Calculated properties

DFT-PBE gives karrooite (MgTi2O5) (Cmcm) (+1% biaxial strain in the (001) plane) a longest distance from Ti to its first shell of neighbours of 2.218 Å and a strain normal to the (001) plane of -0.748 %.
DFT-PBEsol gives monoclinic ordered Hf0.25Ti0.75O2 (No. 12) (+1.5% biaxial strain in the (100) plane) a longest distance from Ti to its first shell of neighbours of 2.010 Å and a strain normal to the (100) plane of -1.905 %.